Task: estimate the PET-OMat-S (machine-learned potential) result for Ga6SbN2As5 (#8).
Answer: formation energy per atom -0.06 eV per atom